DFT results

4H-silicon carbide, vacancy–C defect pair (V_Si–C_Si), on the hexagonal site of Si and the quasi-cubic site of Si, net spin 3 μB at charge -1 and 2 μB at charge -2 by r2SCAN + one-dimensional multiphonon theory with HSE06 coupling (remark: the spin is unsure; from an extrapolated curve; such values missed their lab check badly, and real capture can be far faster) → σn (direct multiphonon, 300 K, q = -1) 9.3e-19 cm²